Within PET-OMat-S (machine-learned potential), tetragonal LuNi2B2C (I4/mmm) is found to have an E_f of -0.54 eV atom⁻¹. Within SevenNet-0 (machine-learned potential), orthorhombic MnPtPdNi5 (Pmmm) is found to have an E_f of -0.02 eV atom⁻¹. Within LAK, Ti3W3Al2C4 (P-3m1) (remark: doubtful: it includes the strain energy of another functional's geometry) is found to have an E_f of -0.49 eV atom⁻¹. NaRb3H4 (Pmmm) was studied in PBE, where its E_f equals -0.12 eV atom⁻¹. trigonal InGaPSb (P3m1) was studied in PET-OMAD-S (machine-learned potential), where its E_f equals -0.16 eV atom⁻¹. CaCu2Ge2 (I4/mmm) was studied in PBE, where its E_f equals -0.37 eV atom⁻¹. Within PBEsol, LiLaTiNbO6 (F-43m) is found to have an E_f of -2.93 eV atom⁻¹. Within PBEsol, orthorhombic BC2N (Pmm2) is found to have an E_f of -0.26 eV atom⁻¹. In3Ge2 (R-3m) was studied in rVV10, where its E_f equals 0.17 eV atom⁻¹. tetragonal CsPbICl2 (P4/mmm) was studied in r2SCAN, where its E_f equals -1.59 eV atom⁻¹. rhombohedral GeSi4C5 (R3m) was studied in WC (remark: doubtful: it includes the strain energy of another functional's geometry), where its E_f equals -0.11 eV atom⁻¹. Within PBE, cubic CuInIr4O8 (F-43m) is found to have an E_f of -0.54 eV atom⁻¹. orthorhombic Sn3SiO8 (Cmmm) was studied in PBE+D3(BJ) (remark: doubtful: it includes the strain energy of another functional's geometry), where its E_f equals -1.72 eV atom⁻¹. cubic KVH3 (Pm-3m) was studied in PET-OMat-S (machine-learned potential), where its E_f equals -0.03 eV atom⁻¹. Within r2SCAN, Hf3PtSi4 (Pm) (remark: doubtful: it includes the strain energy of another functional's geometry) is found to have an E_f of -0.62 eV atom⁻¹. trigonal TiSiC2 (P3m1) was studied in SevenNet-0 (machine-learned potential), where its E_f equals -0.26 eV atom⁻¹.